First-principles data

compound, space group, case, method, remark, result
Pb3Ge7, Cm, on the lattice of Sn3Ge7, optB88-vdW, -, DOS within ~0.2 eV of EF 0.101 states/eV per atom
CuPdCoFe, "Pmmm, No. 47", -1.5% biaxial strain parallel to (001), PBEsol, -, DOS within ~0.2 eV of EF 0.808 states/eV per atom; avg. Fermi velocity vF 2.849 10⁵ m/s; spin polarisation in the vicinity of the Fermi level -60.96 %; largest atomic spin magnetic moment 2.892 Bohr magnetons; strain energy 5.116 meV per atom; average in-plane stress (tensile positive) -4.759 GPa
AlZr, "P4/mmm, No. 123", -, vdW-DF-C09, -, DOS within ~0.2 eV of EF 0.748 states/eV per atom; avg. Fermi velocity vF 4.902 10⁵ m/s
WLa₂Se₆, "R3̄, No. 148", under 1.5 GPa, PBEsol, -, DOS within ~0.2 eV of EF 0.482 states/eV per atom
VWSeTe₃, "P3m1, No. 156", "(0001)-plane biaxial strain: +2.4%, cell clamped out of plane", LDA, -, DOS within ~0.2 eV of EF 0.353 states/eV per atom; spin polarisation in the vicinity of the Fermi level -15.65 %; largest atomic spin magnetic moment 0.722 Bohr magnetons
YSbTe₄, "P6̄m2, No. 187", under 3 GPa, rev-vdW-DF2, -, DOS within ~0.2 eV of EF 0.598 states/eV per atom
CdPbO₂, "Pmma, No. 51", -, LDA, doubtful, DOS within ~0.2 eV of EF 0.075 states/eV per atom
InAlNSb, R3m, -, LDA, -, DOS within ~0.2 eV of EF 0.263 states/eV per atom
Mo₂Nb₃ZrC₃, "P3m1, No. 156", -, r²SCAN, -, DOS within ~0.2 eV of EF 0.484 states/eV per atom
WC-type NbN, P-6m2, -, AM05, -, DOS within ~0.2 eV of EF 0.119 states/eV per atom; energy difference ΔE with respect to the wurtzite phase -456.9 meV per atom
Pb₃Na, "P4/mmm, No. 123", -2.25% biaxial strain parallel to (110), r²SCAN, doubtful, DOS within ~0.2 eV of EF 0.479 states/eV per atom; avg. Fermi velocity vF 5.965 10⁵ m/s; strain energy 3.164 meV per atom
Ga₂NP, "P3m1, No. 156", -, r²SCAN, -, DOS within ~0.2 eV of EF 0.066 states/eV per atom
LaNi2GaSi, I4mm, -, RPBE, -, DOS within ~0.2 eV of EF 0.922 states/eV per atom
Co₃Ru₂W, "P3m1, No. 156", -, PBEsol, -, DOS within ~0.2 eV of EF 1.155 states/eV per atom; spin polarisation in the vicinity of the Fermi level -2.70 %; largest atomic spin magnetic moment 1.229 Bohr magnetons
Hf2Se3Te, P3m1, on the lattice of Pt2Se3Te, r2SCAN+rVV10, -, DOS within ~0.2 eV of EF 0.189 states/eV per atom
NbTiO₄, "P4̄m2, No. 115", under 3 GPa, PBEsol, -, DOS within ~0.2 eV of EF 0.706 states/eV per atom; spin polarisation in the vicinity of the Fermi level 83.68 %; largest atomic spin magnetic moment 0.350 Bohr magnetons
PbAu₂P₂, "Cmcm, No. 63", "(010)-plane biaxial strain: +1.5%, cell clamped out of plane", PBE, -, DOS within ~0.2 eV of EF 0.353 states/eV per atom; strain energy 5.626 meV per atom; average in-plane stress (tensile positive) 2.618 GPa
PbCdS₂, "P4/mmm, No. 123", under 6 GPa, PBE, -, DOS within ~0.2 eV of EF 0.133 states/eV per atom
CdZn₂CuO₄, "Pm, No. 6", -, PBE, doubtful: the cell isn't fully relaxed, DOS within ~0.2 eV of EF 0.672 states/eV per atom; largest atomic spin magnetic moment 0.001 Bohr magnetons
CoWSi₄, "P4/mmm, No. 123", -, PBE, -, DOS within ~0.2 eV of EF 0.291 states/eV per atom
MoS₂, "P3̄m1, No. 164", using the MoSe₂ cell parameters, LDA, -, DOS within ~0.2 eV of EF 0.435 states/eV per atom
WHfO₄, "Cmmm, No. 65", uniaxial [001] strain of -1%, r²SCAN, -, DOS within ~0.2 eV of EF 0.687 states/eV per atom; strain energy 0.506 meV per atom; uniaxial normal stress (compression negative) -1.825 GPa
SiC, "P6₃/mmc, No. 194", uniaxial [112̄0] strain of -2%, r²SCAN, -, DOS within ~0.2 eV of EF 0.103 states/eV per atom
BiTiScLaO₆, "Pm, No. 6", under 6 GPa, RPBE, doubtful, DOS within ~0.2 eV of EF 0.044 states/eV per atom
Ta₂TiHfN₄, "P2/m, No. 10", -, optB88-vdW, -, DOS within ~0.2 eV of EF 0.404 states/eV per atom
GaSnC2, R-3m, at 7.5 GPa, PBEsol, -, DOS within ~0.2 eV of EF 0.429 states/eV per atom; avg. Fermi velocity vF 6.462 10⁵ m/s
MoZrN₂, "P4/mmm, No. 123", -, r²SCAN, -, DOS within ~0.2 eV of EF 0.611 states/eV per atom; avg. Fermi velocity vF 5.258 10⁵ m/s
Sc2TiNbAg4, Pmm2, -, r²SCAN, -, DOS within ~0.2 eV of EF 0.952 states/eV per atom; spin polarisation in the vicinity of the Fermi level 8.01 %; largest atomic spin magnetic moment 1.270 Bohr magnetons
4H-Au, P63/mmc, -, LDA (VWN), -, DOS within ~0.2 eV of EF 0.301 states/eV per atom
PtNbTe₄, "P2/m, No. 10", using the VPtTe₄ cell parameters, LDA, -, DOS within ~0.2 eV of EF 0.651 states/eV per atom
Ru₂TaTi, "P4/mmm, No. 123", -, PBE, -, DOS within ~0.2 eV of EF 0.827 states/eV per atom; avg. Fermi velocity vF 2.989 10⁵ m/s
WMoP₂I₂, "P6̄m2, No. 187", under 4 GPa, LDA, -, DOS within ~0.2 eV of EF 0.590 states/eV per atom